Simulation summary

Crystal & Space group & Case & Theory & Bader charge of N (one atom 1.2 Å from the defect's centre) [e] & Bader charge of N (one atom 1.8 Å from the defect's centre) [e] & Bader charge of N (mean over 2 atoms 2.5 Å from the defect's centre, the lower in value of 2 sorts there) [e] & Bader charge of N (mean over 2 atoms 2.5 Å from the defect's centre, the higher in value of 2 sorts there) [e] & Bader charge of Si (mean over 2 atoms 3.0 Å from the defect's centre) [e] & Bader charge of Si (mean over 2 atoms 3.1 Å from the defect's centre) [e] \\
\hline
β-Si3N4 & No. 176 & carbon atom occupying a silicon lattice site next to a phosphorus atom occupying a silicon lattice site, charge +1 & r2SCAN & -2.13 & -1.85 & -2.24 & -1.81 & 3.08 & 3.07 \\